compound  space group  case  theory  remark  P_min (q = 0), lowest principal value of the elastic dipole tensor Pij (P > 0 for expansion) [eV]  intermediate principal elastic dipole component, charge 0 (sign convention: positive = expansive) [eV]  largest principal value of the elastic dipole tensor in charge state 0 (positive for lattice expansion) [eV]
4H-silicon carbide  P63mc  Be_Si-Sc_Si associate, energetically preferred configuration in each charge state  DD-r2SCAN  not checked against measurements  -2.7  11.9  21.4